{"compound": "Sr2Ga3Ge", "space_group": "Fmmm", "system": "(111) surface", "method": "r2SCAN", "remark": "on (111), C next to Ga and Sr, H to Ga", "E_ads(dissociated CH4, adjacent fragments, r2SCAN) [eV]": 0.36}
{"compound": "MgSc2HfSe6", "space_group": "R3", "method": "HSE06", "computed Eg [eV]": 1.98}